Simulation summary

Crystal	Space group	System	Method	Density of states within about 0.2 eV of the Fermi level [states/eV per atom]
Co2AsSb	Cm	(010) surface, 11.0 Å film	r2SCAN	0.628